According to r²SCAN on r²SCAN+rVV10 geometries, a surface Si atom (bonded to 3 N, and to O of the adsorbate; 0.3 Å below the adsorbate-free surface's top heavy atom; Si-N 1.62 to 1.79 Å, Si-adsorbate O 1.75 Å) beside intact adsorbed Si(OEt)4 on clean β-Si3N4(0001) surface (coverage 0.67 per nm²) (remark: the surface is metastable, as it has a lower form; partly dissociated, with a bond stretched by over 18%) has a Si Bader charge (ground state) of 3.08 e and a Q_Bader of Si (final state, incl. core-hole charge) of 3.05 e. At the r²SCAN on r²SCAN+rVV10 geometries level, a surface Si atom (bonded to Cl and Ge, and to F and Cl of the adsorbate; 0.1 Å above the adsorbate-free surface's top heavy atom) beside reacted ClF3 (split into Cl (on Si) and 3 × F (on Si)) on chlorine-passivated Si0.5Ge0.5(100)-2×1 surface (one Cl on each dimer atom) (coverage 0.82 per nm²) (remark: one random arrangement of the alloy; other products may be lower) shows a Si Bader charge (ground state) of 2.40 e and a Q_Bader of Si (final state, incl. core-hole charge) of 1.93 e. At the r²SCAN on r²SCAN+rVV10 geometries level, a surface Si atom (bonded to 3 C, and to In of the adsorbate; level with the adsorbate-free surface's top heavy atom) beside reacted InMe3 (split into CH3In (on C and Si), CH3 (on Si) and CH3 (on C)) on clean 4H-SiC(11-20) surface (coverage 0.93 per nm²) (remark: other products may be lower) shows a Si Bader charge (ground state) of 2.09 e and a Q_Bader of Si (final state, incl. core-hole charge) of 1.15 e. According to r²SCAN on r²SCAN+rVV10 geometries, a surface Si atom (bonded to H and 2 Si, and to F of the adsorbate; 1.6 Å below the adsorbate-free surface's top heavy atom) beside reacted XeF2 (split into Xe (with no bond to the surface) and 2 × F (on Si)) on Si(100)-(2×1), with one NH2 and one H on each dimer, and every NH2 on the same side of the row (coverage 0.85 per nm²) (remark: other products may be lower) has a Si Bader charge (ground state) of 1.31 e and a Q_Bader of Si (final state, incl. core-hole charge) of 0.51 e.